{"compound": "tetragonal Fe₂Ni₉Pb", "space_group": "P4/mmm", "method": "DFT-LDA", "net magnetic moment μ [μB/atom]": 0.84}